tetragonal CaScTl$_{6}$ (space group No. 123) / PBEsol / E$_{form}$ -0.22 eV atom⁻¹
orthorhombic Ni$_{2}$AlB$_{2}$ (space group No. 65) / RPA@PBEsol (remark: doubtful: it includes the strain energy of another functional's geometry) / E$_{form}$ -0.17 eV atom⁻¹
MgNSe3 (space group R-3) / LDA / E$_{form}$ -0.16 eV atom⁻¹
AgAl2Se4 (space group P-42m) / rMS-RPBEl / E$_{form}$ -0.56 eV atom⁻¹
orthorhombic TlVF$_{8}$ (space group No. 38) / HSE06 / E$_{form}$ -2.37 eV atom⁻¹
hexagonal AgCu$_{6}$Ge (space group No. 187) / r2SCAN / E$_{form}$ 0.05 eV atom⁻¹
trigonal PbBeZn$_{2}$Se$_{4}$ (space group No. 156) / PBEsol / E$_{form}$ -0.52 eV atom⁻¹
K2PdCu2Cl8 (space group C2/m) / r2SCAN / E$_{form}$ -1.17 eV atom⁻¹
tetragonal HfZr$_{4}$MoSi$_{4}$ (space group No. 83) / MACE-MPA-0 (machine-learned potential) / E$_{form}$ -0.83 eV atom⁻¹
trigonal Cs$_{2}$LiCrF$_{6}$ (space group No. 164) / MS-B86bl / E$_{form}$ -2.78 eV atom⁻¹
cubic SbSe$_{2}$ (space group No. 205) / revTPSS (remark: doubtful: it includes the strain energy of another functional's geometry) / E$_{form}$ -0.02 eV atom⁻¹
In2GaBN4 (space group I-42m) / AM05 (remark: doubtful: it includes the strain energy of another functional's geometry) / E$_{form}$ -0.15 eV atom⁻¹
tetragonal ordered CuCl$_{0.5}$I$_{0.25}$Br$_{0.25}$ (space group No. 82) / AM05 (remark: doubtful: it includes the strain energy of another functional's geometry) / E$_{form}$ -0.24 eV atom⁻¹
rhombohedral Fe$_{3}$Zn (space group No. 166) / PET-OMat-S (machine-learned potential) / E$_{form}$ 0.09 eV atom⁻¹
hexagonal K$_{2}$AgAuS$_{2}$ (space group No. 187) / r²SCAN+D3(BJ)-ATM / E$_{form}$ -0.81 eV atom⁻¹
rhombohedral ordered In$_{0.6}$Al$_{0.4}$Sb (space group No. 160) / optB88-vdW (remark: doubtful: it includes the strain energy of another functional's geometry) / E$_{form}$ -0.15 eV atom⁻¹